{"formula": "amorphous 27.4PbO·3.9Bi2O3·68.7SiO2", "xc": "r2SCAN+rVV10", "remark": "a learned potential made the glass; this method failed its lab check; its conductivities tend to be low", "κ_AF(600 K) [W/m·K]": 0.626}